First-principles data

Crystal & Symmetry & Functional & Result \\
\hline
Fe4 Mo1 Ti1(110) slab & F-43m & r2SCAN & surface energy 2.61 J/m² \\
RbSrBr3 & Cmcm & diffusion Monte Carlo on cohesion (with LDA's fixed nodes, against r2SCAN) & change in cohesive energy on going from DFT to diffusion QMC 0.11 eV/atom \\